DFT results

formula & space group & system & theory & highest power factor normalised by the relaxation time at 300 K [×10¹⁰ W/(m K² s)] & highest power factor normalised by the relaxation time at 600 K [×10¹⁰ W/(m K² s)] & highest power factor normalised by the relaxation time at 900 K [×10¹⁰ W/(m K² s)] \\
\hline
orthorhombic CaIn2O4 & Pnma, no. 62 & hole transport & HSE06 with spin–orbit coupling & 22 & 30 & 32 \\
triclinic Ag2Cr2O7 & P-1, no. 2 & n-type conduction & HSE06 with spin–orbit coupling & 11 & 14 & 15 \\